Na3Cr3TiO8 (space group R-3m); r²SCAN+U; effective mass of electrons 5.30 m0
cubic RhRuMnTi (space group F-43m), Ru-99 Moessbauer spectrometry; r²SCAN; isomer shift (IS) at the Ru site relative to Ru metal -0.15 mm/s; Ru quadrupole coupling constant 0.10 mm/s; electric field gradient Vzz at Ru 1.33 ×10²¹ V/m²; EFG asymmetry parameter η at the Ru site 0.00
hexagonal CuPdLa2Ge2 (space group P-6m2); r²SCAN; unscreened intraband plasma energy 2.96 eV; minimum unscreened plasma energy over polarizations 0.87 eV; lowest plasmon excitation energy 12.79 eV; plasmonic quality factor −ε1/ε2 at 633 nm 0.38; percentage of solar radiation absorbed by an opaque slab 47 %; T_lum (film thickness 10 nm) 48 %
orthorhombic CoBaSi2 (space group Pmmn); r²SCAN; width of the energy range where the principal components of Re ε differ in sign 0.19 eV; mean interband ε″ (800–2500 nm) 22
monoclinic SnIn2Tl2Cl6 (space group C2/m), Sn-119 Moessbauer spectrometry; r²SCAN+rVV10; Sn Mössbauer isomer shift with respect to CaSnO3 or SnO2 4.38 mm/s; quadrupolar splitting for Sn -0.11 mm/s; electric field gradient Vzz at Sn 1.31 ×10²¹ V/m²; EFG asymmetry parameter η at the Sn site 0.38
Zr2AuZn6 (space group P-3m1); r²SCAN; intraband plasma frequency 4.09 eV; Fermi velocity vF (rms) 4.38 ×10⁵ m/s; resistivity–mean free path product (ρλ) 13.6 ×10⁻¹⁶ Ω m²; ωp,min 4.07 eV; plasma frequency along the direction where it is highest 4.11 eV; figure of merit ρλ along the optimal transport axis 13.2 ×10⁻¹⁶ Ω m²
orthorhombic SnZr4 (space group Imma); r²SCAN (remark: metallic, and in good metals electrons carry most of the heat); Pugh ratio (K/G) 2.59; P-wave velocity VP 4.65 km/s; shear sound velocity 2.35 km/s; average acoustic velocity 2.63 km/s; Debye temperature TD 278 K; minimum lattice contribution to the thermal conductivity 0.66 W m-1 K-1
monoclinic Cu4PdGe (space group C2/m); r²SCAN; width of the energy range where the principal components of Re ε differ in sign 0.00 eV; mean interband ε″ (800–2500 nm) 40